According to PET-OMAD-S+D3(BJ) (machine-learned potential), Al8S2Se3Te3 [Pm] has a bulk modulus of 33 GPa.
According to DFT (PBE), CuAu-ordered InGaP2 [P-4m2] has a bulk modulus of 67 GPa.
At the SevenNet-l3i5 (machine-learned potential) level, Ga6As2PSb3 [P31m] shows a bulk modulus of 48 GPa.
According to SevenNet-0 (machine-learned potential), O4Pd3Zn [Pm-3n] has a bulk modulus of 163 GPa.